1. orthorhombic GdPd₂Ge₂ (Fmmm, no. 69): r2SCAN longitudinal speed of sound in a polycrystal 4.351 km/s, transverse speed of sound in a polycrystal 2.099 km/s, elastic Debye temperature 266.0 K
2. trigonal palladium ditelluride (P-3m1, no. 164): TM density of states within about 0.4 eV of the Fermi level 0.462 states/eV per atom
3. trigonal ordered GaTe₀.₆₂₅S₀.₃₇₅ (P3m1, no. 156), Sb_S (site 2 of 3), 1 in 9: r2SCAN+D3(BJ) (remark: doubtful) net spin moment of the cell 0.125 μB, largest spin moment on one atom 0.035 μB
4. rhombohedral RbEuS₂ (R-3m, no. 166), (11-20) face, 6.2 Å film: HSE06 ionization potential 4.61 eV
5. cubic VWMoRu (F-43m, no. 216), (110) face, 4.3 Å film: r2SCAN work function 4.51 eV
6. MgZnGa2Al2O8 (Imm2): PBEsol mean electron effective mass 0.30 electron masses
7. tetragonal Sr₂YRh₄Sb₃ (P-4m2, no. 115), Sbᵢ⁰, 30-atom cell: optB88-vdW density of states within about 0.4 eV of the Fermi level 0.620 states/eV per atom
8. tetragonal Y₃Zn (P4/mmm, no. 123), Vac_Y⁰ (4-fold site), 32-atom cell: LDA density of states within about 0.4 eV of the Fermi level 1.331 states/eV per atom
9. orthorhombic BaNiO₂ (Cmcm, no. 63), (100) face, 8.4 Å film: PBEsol calculated band gap 0.00 eV
10. Nb5WC3N3 (P3m1), O substituting for N (site 2 of 3), 1 in 12: PBEsol density of states within about 0.4 eV of the Fermi level 0.358 states/eV per atom
11. monoclinic tritin octafluoride (P2₁/c, no. 14), As_Sn (6-fold site), 1 in 12: r2SCAN (remark: doubtful: differences from other cells or methods may come from unequal k-meshes, smearings or other settings) largest spin moment on one atom 0.213 μB
12. chalcopyrite zinc tin phosphide (I-42d, no. 122), N_P, 1 in 16: HSE06 substitution energy 1.53 eV
13. monoclinic Be₂ZnTe₃ (Cc, no. 9), Be_Zn⁰, 36-atom cell: HSE06 calculated widest gap near the Fermi level 2.784 eV, calculated gap between filled and empty levels 2.784 eV
14. monoclinic KInGe₂O₆ (C2/c, no. 15), (001) face, 8.2 Å film: r2SCAN+D3(BJ)-ATM ionization potential 6.01 eV
15. orthorhombic Ca₂CdSbBi (Cmc2₁, no. 36), Sb_Cd⁰, 30-atom cell, from the pure elements: PBEsol formation energy 1.48 eV
16. pyrochlore Sc2Si2O7 (Fd-3m): r2SCAN bulk modulus 268 GPa